Simulation summary

single Ir adatom on clean Si(100)-p(2×2) with buckled dimers, including any reaction with the surface
functional: HSE06+D3(BJ)//r2SCAN+rVV10
remark: the same calculation in r2SCAN+rVV10 missed its lab check; an atom lies within the surface; it reacts with the surface, and a lower structure may well be missing; the program warned about an electronic state
binding energy against the free atom (positive if bound): 6.02 eV

single Cu adatom on fluorinated α-Al2O3(0001), with 15.3 bridging F per nm², unreacted with the surface
functional: HSE06+D3(BJ)//r2SCAN+rVV10
remark: the same calculation in r2SCAN+rVV10 missed its lab check
binding energy against the free atom (positive if bound): 0.23 eV

a single Rh adatom on Al(111), including any reaction with the surface
functional: r2SCAN+rVV10
remark: this method missed its lab check; it reacts with the surface, and a lower structure may well be missing
binding energy against the free atom (positive if bound): 5.53 eV

isolated Al adatom on single-layer MoS₂, unreacted with the surface
functional: HSE06+D3(BJ)//r2SCAN+rVV10
remark: the same calculation in r2SCAN+rVV10 missed its lab check; the program warned about an electronic state
binding energy against the free atom (positive if bound): 1.71 eV